{"formula": "Heusler MnCo₂Ge", "case": "+2% equibiaxial strain in (111), other strain components zero", "xc": "rVV10", "density of electronic states g(E) within roughly 0.2 eV on either side of the Fermi level [states/eV per atom]": 0.335, "mean magnitude of the group velocity on the Fermi surface [10⁵ m/s]": 4.883, "spin polarization near EF [%]": 98.34, "maximum site-projected spin moment [μ_B]": 2.988, "measured": "unstrained MnCo2Ge (Fm-3m): ordered moment 3.61 μB (for Mn, spin moment, neutron scattering)"}
{"formula": "hexagonal InTi₃Bi₅", "sg": "No. 191", "xc": "M06-SX", "remark": "doubtful", "density of electronic states g(E) within roughly 0.2 eV on either side of the Fermi level [states/eV per atom]": 0.258}
{"formula": "cubic ZrTa₃", "sg": "No. 225", "xc": "HSE", "density of electronic states g(E) within roughly 0.2 eV on either side of the Fermi level [states/eV per atom]": 1.174, "mean magnitude of the group velocity on the Fermi surface [10⁵ m/s]": 5.524}
{"formula": "Ta5VCr2", "sg": "I4/mmm", "case": "+3% biaxial strain in the (110) plane", "xc": "GGA-PBEsol", "density of electronic states g(E) within roughly 0.2 eV on either side of the Fermi level [states/eV per atom]": 1.213, "strain energy [meV/atom]": 20.43, "avg. in-plane stress (+ = tension) [GPa]": 7.517}
{"formula": "tetragonal CaAgZnSi₂", "sg": "No. 119", "xc": "HISS", "density of electronic states g(E) within roughly 0.2 eV on either side of the Fermi level [states/eV per atom]": 0.144, "GH [GPa]": 53.08, "isotropic Young's modulus in the Voigt–Reuss–Hill (VRH) scheme [GPa]": 130.4, "c11 [GPa]": 146.2, "c12 [GPa]": 35.77, "c13 [GPa]": 48.23}
{"formula": "cubic Ta₇Co", "sg": "No. 200", "case": "(001) biaxial strain, ε = +1.5%", "xc": "r²SCAN", "density of electronic states g(E) within roughly 0.2 eV on either side of the Fermi level [states/eV per atom]": 0.914, "strain energy [meV/atom]": 8.029, "avg. in-plane stress (+ = tension) [GPa]": 5.077}
{"formula": "tetragonal FeNiCu₂", "sg": "No. 99", "xc": "GGA-PBEsol", "density of electronic states g(E) within roughly 0.2 eV on either side of the Fermi level [states/eV per atom]": 0.688, "mean magnitude of the group velocity on the Fermi surface [10⁵ m/s]": 3.806, "spin polarization near EF [%]": -41.96, "maximum site-projected spin moment [μ_B]": 2.485, "MCA energy (positive for easy-axis anisotropy) [meV/atom]": 0.024, "magnetocrystalline anisotropy energy per unit volume (positive values favor an easy axis) [MJ/m³]": 0.355}
{"formula": "orthorhombic VNiSi₃", "sg": "No. 65", "xc": "PBEsol+SOC", "density of electronic states g(E) within roughly 0.2 eV on either side of the Fermi level [states/eV per atom]": 0.582, "maximum site-projected spin moment [μ_B]": 1.274, "largest orbital moment magnitude on any atom [μ_B]": 0.016}
{"formula": "In2AlSe4", "sg": "I-4", "case": "+1.5% biaxial strain in the (001) plane, other dimensions held", "xc": "MGGAC", "density of electronic states g(E) within roughly 0.2 eV on either side of the Fermi level [states/eV per atom]": 0.352}
{"formula": "monoclinic La₄GeAsTe₂", "sg": "No. 10", "xc": "rMS-RPBEl", "density of electronic states g(E) within roughly 0.2 eV on either side of the Fermi level [states/eV per atom]": 0.333}
{"formula": "orthorhombic LuCu₂Si", "sg": "No. 63", "xc": "LDA (VWN)", "density of electronic states g(E) within roughly 0.2 eV on either side of the Fermi level [states/eV per atom]": 0.418}
{"formula": "orthorhombic Fe₃PtNi₄", "sg": "No. 47", "xc": "GGA-PBEsol", "density of electronic states g(E) within roughly 0.2 eV on either side of the Fermi level [states/eV per atom]": 0.875, "spin polarization near EF [%]": -57.71, "maximum site-projected spin moment [μ_B]": 2.832}
{"formula": "cubic Co₇Sn", "sg": "No. 225", "case": "in the Pd₇Sn lattice", "xc": "SCAN", "density of electronic states g(E) within roughly 0.2 eV on either side of the Fermi level [states/eV per atom]": 1.386, "spin polarization near EF [%]": -69.73, "maximum site-projected spin moment [μ_B]": 1.847}
{"formula": "orthorhombic Sc₅BiSe₄", "sg": "No. 71", "case": "+1% equibiaxial strain in (001), other strain components zero", "xc": "optB88-vdW", "density of electronic states g(E) within roughly 0.2 eV on either side of the Fermi level [states/eV per atom]": 0.608}
{"formula": "tetragonal In₄O₃", "sg": "No. 139", "xc": "r²SCAN", "density of electronic states g(E) within roughly 0.2 eV on either side of the Fermi level [states/eV per atom]": 0.280}
{"formula": "hexagonal Ca₂PdCuP₂", "sg": "No. 187", "xc": "DFT-LDA", "density of electronic states g(E) within roughly 0.2 eV on either side of the Fermi level [states/eV per atom]": 0.250}
{"formula": "hcp ruthenium", "xc": "HSE", "density of electronic states g(E) within roughly 0.2 eV on either side of the Fermi level [states/eV per atom]": 0.577, "ΔE vs. FCC [meV/atom]": -160.4}
{"formula": "rhombohedral Pb₂TiBiSe₆", "sg": "No. 148", "xc": "r²SCAN", "remark": "doubtful: the average over energy may be far from the value at the Fermi level itself, and can even change the other way", "density of electronic states g(E) within roughly 0.2 eV on either side of the Fermi level [states/eV per atom]": 0.512}
{"formula": "tetragonal Mg₄Au₃In", "sg": "No. 123", "xc": "HSE", "density of electronic states g(E) within roughly 0.2 eV on either side of the Fermi level [states/eV per atom]": 0.259}
{"formula": "monoclinic IrPt₅", "sg": "No. 12", "case": "at a pressure of 16 GPa", "xc": "HSE", "density of electronic states g(E) within roughly 0.2 eV on either side of the Fermi level [states/eV per atom]": 0.977}
{"formula": "La2Au6Al", "sg": "P-3m1", "case": "+0.8% uniaxial strain along [0001]", "xc": "r²SCAN", "density of electronic states g(E) within roughly 0.2 eV on either side of the Fermi level [states/eV per atom]": 0.417, "strain energy [meV/atom]": 0.312, "applied uniaxial stress (σ > 0 for tension) [GPa]": 0.466}
{"formula": "cubic ScPtCuSn", "sg": "No. 216", "case": "in the ScPtCuGa lattice", "xc": "rVV10", "density of electronic states g(E) within roughly 0.2 eV on either side of the Fermi level [states/eV per atom]": 0.328, "mean magnitude of the group velocity on the Fermi surface [10⁵ m/s]": 4.991}
{"formula": "Co2Ir4GaAl", "sg": "P4/mmm", "xc": "r²SCAN+rVV10", "density of electronic states g(E) within roughly 0.2 eV on either side of the Fermi level [states/eV per atom]": 0.391, "spin polarization near EF [%]": -27.02, "GH [GPa]": 106.3, "isotropic Young's modulus in the Voigt–Reuss–Hill (VRH) scheme [GPa]": 281.1, "c11 [GPa]": 444.7, "c12 [GPa]": 136.5}
{"formula": "YAuPb", "sg": "P63/mmc", "case": "on the lattice of YCuPb", "xc": "HSE12s+SOC", "density of electronic states g(E) within roughly 0.2 eV on either side of the Fermi level [states/eV per atom]": 0.330}
{"formula": "monoclinic NiIr₂Se₄", "sg": "No. 12", "xc": "r²SCAN+rVV10", "density of electronic states g(E) within roughly 0.2 eV on either side of the Fermi level [states/eV per atom]": 0.717}
{"formula": "NiAs-type AlAs", "sg": "P63/mmc", "case": "+1% biaxial strain in the (0001) plane", "xc": "r²SCAN+D3(BJ)", "density of electronic states g(E) within roughly 0.2 eV on either side of the Fermi level [states/eV per atom]": 0.130, "strain energy [meV/atom]": 1.965, "avg. in-plane stress (+ = tension) [GPa]": 1.893}
{"formula": "cubic V₂CrFe", "sg": "No. 225", "case": "shear strain of +4.5% between the [110] and [001] directions", "xc": "HSE", "density of electronic states g(E) within roughly 0.2 eV on either side of the Fermi level [states/eV per atom]": 0.205, "mean magnitude of the group velocity on the Fermi surface [10⁵ m/s]": 4.206, "strain energy [meV/atom]": 8.162, "tangential stress [GPa]": 4.984}
{"formula": "cubic LaPd₄Ag", "sg": "No. 216", "xc": "SCAN", "density of electronic states g(E) within roughly 0.2 eV on either side of the Fermi level [states/eV per atom]": 0.765}
{"formula": "cubic HfFe₂", "sg": "No. 227", "case": "in the HfMo₂ lattice", "xc": "HISS", "density of electronic states g(E) within roughly 0.2 eV on either side of the Fermi level [states/eV per atom]": 0.471, "spin polarization near EF [%]": 40.34, "maximum site-projected spin moment [μ_B]": 3.219}
{"formula": "trigonal CuZnO₂", "sg": "No. 156", "xc": "PBEsol+D3(BJ)", "density of electronic states g(E) within roughly 0.2 eV on either side of the Fermi level [states/eV per atom]": 0.677, "mean magnitude of the group velocity on the Fermi surface [10⁵ m/s]": 2.171}
{"formula": "hexagonal Hf₃Zr₃PdSb₂", "sg": "No. 189", "xc": "GGA-PBEsol", "density of electronic states g(E) within roughly 0.2 eV on either side of the Fermi level [states/eV per atom]": 0.628}
{"formula": "TaMn2P2", "sg": "I4/mmm", "case": "on the lattice of ZrMn2P2", "xc": "GGA-PBEsol", "density of electronic states g(E) within roughly 0.2 eV on either side of the Fermi level [states/eV per atom]": 0.982}